Simulation summary

| Compound | Space group | System | Functional | Remark | Formation energy [eV] |
|---|---|---|---|---|---|
| ordered In0.5Al0.5N | P3m1 | neutral Al_In center, 36-atom cell, from the pure elements | DFT-r2SCAN | - | -3.4 |
| ZnCd2MgS4 | P3m1 | neutral V_Mg center, 32-atom cell, from the pure elements | AM05 | doubtful: it includes the strain energy of another functional's geometry | 5.5 |